Simulation summary

formula; symmetry; method; result
Ca2CdNpO6; R3; r²SCAN; E_f -2.86 eV atom⁻¹
TlAcMn2O6; Imm2, #44; r2SCAN+U; "Tl 6s projected DOS at the Fermi level (states/eV per Tl atom) 0.36; Tl 6p projected DOS at the Fermi level (states/eV per Tl atom) 0.030; Mn 3d projected DOS at the Fermi level (states/eV per Mn atom) 0.24; Ac 6d projected DOS at the Fermi level (states/eV per Ac atom) 0.015; Ac 5f projected DOS at the Fermi level (states/eV per Ac atom) 0.006; O 2p projected DOS at the Fermi level (states/eV per O atom) 0.13"
YbAgGa2; Pnma, #62; r²SCAN; "R(450 nm) 60 %; R(550 nm) 54 %; R(633 nm) 56 %; R(650 nm) 55 %"
Ca2TlN; Cmcm, #63; r²SCAN; "⟨V_Bader⟩(Ca) 14.6 Å^3; ⟨V_Bader⟩(Tl) 38.7 Å^3; ⟨V_Bader⟩(N) 20.8 Å^3"
Ca2Ir2Pt; Immm, #71; r²SCAN; "Ca 3d projected DOS at the Fermi level (states/eV per Ca atom) 0.11; Ir 5d projected DOS at the Fermi level (states/eV per Ir atom) 0.53; Pt 5d projected DOS at the Fermi level (states/eV per Pt atom) 0.22"
Sc4Ni2CuZn; R-3m, #166; r²SCAN; "R(450 nm) 40 %; R(550 nm) 36 %; R(633 nm) 33 %; R(650 nm) 34 %"
ErV2Al20; Fd-3m; r²SCAN; incompressibility 102 GPa
Ca2PdAl; R3m, #160; r2SCAN+rVV10; "abs. cross section per particle volume (small sphere in water, 400–700 nm) 61 μm²/μm³; abs. cross section per particle volume (small sphere in water, 700–1350 nm) 7.3 μm²/μm³"
KLiSnF6; P-31c, #163; r²SCAN; "electron effective mass mn* (density of states) 0.79 mₑ; effective density of states for electrons at T = 300 K 1.8e+19 per cm³; spacing of the two lowest CBs 0.43 eV; valence band DOS mass 41 mₑ; effective density of states for holes at T = 300 K 6.7e+21 per cm³; energy separation ΔE to the next valence band 0.00 eV"
TiVCr; Cmcm, #63; r²SCAN; density of states at the Fermi level 1.07 per eV per atom
K2Tl2SnBr6; C2/m, #12; r2SCAN+rVV10; me* 0.51 mₑ
gamma′-trinickel aluminide; -; r²SCAN; "mean Bader charge on nickel atoms -0.68 e; mean Bader charge on aluminum atoms 2.05 e"